bare RuAl(110) surface, surface Ru atom (bonded to H, 6 Al and 4 Ru; level with the adsorbate-free surface's top heavy atom; one of 2 alike) beside reacted AsH3 (split into AsH (on Al and Ru) and 2 × H (on Ru)), coverage 1.00 per nm²; RPBE ΔSCF on r2SCAN+rVV10 geometries (remark: its lab check passed, but had no case like this; other products may be lower); XPS chemical shift of Ru 3d5/2 from the substrate component: -0.03 eV